Calculated properties

Compound & Theory & Remark & Result \\
\hline
a-AlSiYO$_{x}$ (Al:Si:Y = 73:14:13) & r2SCAN+rVV10 & a learned potential made the glass & density (d) 3.368 g cm⁻³; modulus of elasticity in tension 133.451 GPa; mean coordination of the cations 4.738; average nearest-neighbor bond length 1.886 Å; E$_{form}$ -3.269 eV atom⁻¹ \\
Co–Fe–Ta–Zr metallic glass (44 at.% Co, 38 at.% Fe, 11 at.% Ta and 7 at.% Zr) & r2SCAN meta-GGA & a learned potential made the glass; some cells are partly ordered & mass per unit volume 9.49 g cm⁻³ \\